Calculated properties

We ran r2SCAN+rVV10 on Pm-3m CsCl(110) on P4mm PbTiO3(100) and found that its separation work is 0.623 J m-2, its minimum interfacial distance is 2.68 angstrom and its interfacial dipole energy is -1.16 eV.